formula, case, method, remark, result
self-trapped holes (a peroxide at charge +2) in amorphous In-Ga-Zn oxide (In:Ga:Zn = 3:2:1), "on atoms within a few Å of an O site at the top of the valence band, originally bonded to Zn at 1.90 Å, Ga at 1.90 Å, Zn at 1.97 Å, In at 2.18 Å", HSE06 (relaxed in HSE06), "a learned potential made the glass; not checked against measurements, and a related check on crystals missed; one site in one model", transition level below conduction band (+2/0) 1.54 eV; transition level above valence band (+2/0) 0.89 eV
interstitial H in amorphous In-Ga-Zn oxide (In:Ga:Zn = 3:1:2), 168-atom sample no. 5, HSE06 hybrid DFT, a learned potential made the glass; not checked against measurements; the RPA puts such levels lower in energy, "transition level below conduction band (+1/-1, between each charge's most stable site, counting only the hydride at -1) -1.05 eV"
nitrogen incorporated in place of oxygen in the amorphous Ga₂O₃ network, "at an O site with original Ga–O bond lengths of 1.86, 1.86 and 1.91 Å", HISS, "a learned potential made the glass; not checked against measurements, and a related check on crystals missed; a single hole may be bound too weakly; one site in one model", transition level below conduction band (0/-1) 2.16 eV; transition level above valence band (0/-1) 2.57 eV
oxygen vacancy in amorphous In–Zn–O (In:Zn = 5:1), independent structural model 7 with 174 atoms, r2SCAN meta-GGA, a learned potential made the glass; not checked against measurements; the RPA puts such levels lower in energy; corrected for the glass's own relaxation, "transition level below conduction band (+2/0, between each charge's most stable site) -1.06 eV"
one N atom replacing one O atom in amorphous In-Ga-Zn oxide (In:Ga:Zn atomic ratio 2:3:1), "former O site (originally 2 × Ga at 1.88/2.02 Å, 1 × Zn at 2.12 Å, 1 × In at 2.22 Å)", HSE06 hybrid DFT, "a learned potential made the glass; not checked against measurements, and a related check on crystals missed; the RPA puts such levels lower in energy; one site in one model", transition level below conduction band (+1/-1) 1.33 eV
hydrogen interstitial (H_i) in a-In-Ga-Zn-O with In:Ga:Zn = 4:1:1, avg. over sites, r2SCAN meta-GGA, "a learned potential made the glass; not checked against measurements; the RPA puts such levels lower in energy; some of its traps are shallow in r2SCAN, and may ionise in a larger cell", "transition level below conduction band (+1/-1) -1.05 eV; transition level below conduction band (+1/-1, after any downhill hop at each charge) -1.06 eV"
O vacancy occupied by two H in amorphous In-Zn oxide with In:Zn = 2:1, avg. over sites, r2SCAN meta-GGA, a learned potential made the glass; not checked against measurements; the RPA puts such levels lower in energy, "transition level below conduction band (+2/0) -1.18 eV; transition level below conduction band (+2/0, after any downhill hop at each charge) -1.13 eV"
nitrogen incorporated in place of oxygen in the amorphous In₂O₃ network, "at an O site with original In–O bond lengths of 2.07, 2.08 and 2.14 Å", HISS, "a learned potential made the glass; not checked against measurements, and a related check on crystals missed; a single hole may be bound too weakly; one site in one model", transition level below conduction band (+1/0) 1.12 eV; transition level below conduction band (0/-1) 0.24 eV; transition level above valence band (+1/0) 1.85 eV; transition level above valence band (0/-1) 2.72 eV
"self-trapped holes (peroxide, charge state +2) in amorphous In-Zn-O (In:Zn = 1:1)", "on atoms within a few Å of an O site at the top of the valence band, originally bonded to Zn at 2.00 Å, In at 2.09 Å, Zn at 2.09 Å, In at 2.17 Å", HISS, "a learned potential made the glass; not checked against measurements, and a related check on crystals missed; one site in one model", transition level below conduction band (+2/0) 1.29 eV; transition level above valence band (+2/0) 1.46 eV
O_ad on free-standing ML h-BN, -, dielectric-dependent range-separated hybrid r²SCAN, the conduction band edge is a weakly bound state; such values missed their lab check, transition level below conduction band (+1/0) 8.08 eV; transition level below conduction band (0/-1) 3.42 eV
an interstitial O2 molecule in amorphous In-Zn oxide (In:Zn = 1:5), mean over sites beside voids, HISS, "a learned potential made the glass; not checked against measurements, and a related check on crystals missed", transition level below conduction band (-1/-2) 0.80 eV
F occupying the oxygen site in a-InGaZnO₄ cooled from the melt at 270 K/ps, "former O site (originally 2 × Ga at 1.88/1.91 Å, 1 × Zn at 2.09 Å, 1 × In at 2.28 Å)", HSE06 hybrid DFT, "a learned potential made the glass; not checked against measurements; one site in one model; may include the glass's own relaxation; the ion has left its site, so it's more like an interstitial near a neutral vacancy; includes a lasting rearrangement of the glass", transition level below conduction band (+1/-1) -0.62 eV